Calculated properties

r²SCAN+rVV10 gives Cs1 Pd2 Rb1 Te4 in C2221 (temperature: 400) a lattice thermal conductivity in its best direction at 400 K by the Boltzmann equation in r2SCAN of 0.28 W/(m K), a mean lattice thermal conductivity with one isotope of each element at 400 K by the Boltzmann equation in r2SCAN of 0.24 W/(m K), a share of the heat-carrying phonons' scattering that is by four-phonon collisions at 400 K by the Boltzmann equation in r2SCAN of 17 %, a free path beyond which half of the heat is carried at 400 K by the Boltzmann equation in r2SCAN of 6.8 nm, a lattice thermal conductivity along a at 400 K by the Boltzmann equation in r2SCAN of 0.18 W/(m K) and a lattice thermal conductivity along b at 400 K by the Boltzmann equation in r2SCAN of 0.26 W/(m K).